{"compound": "MgAlCrO4", "space_group": "Imma", "method": "r²SCAN", "max. atomic moment [μB]": 2.41, "magnetisation μ0M [T]": 0.00, "magnetic energy difference ΔE = E_other − EFM (lowest-energy other order) [meV per magnetic atom]": -23}
{"compound": "CrFe3Sr4O8", "space_group": "I4/mmm", "method": "r²SCAN", "max. atomic moment [μB]": 3.33, "magnetisation μ0M [T]": 0.00, "abs(P(EF)) [%]": 98, "magnetic energy difference ΔE = E_other − EFM (lowest-energy other order) [meV per magnetic atom]": -115}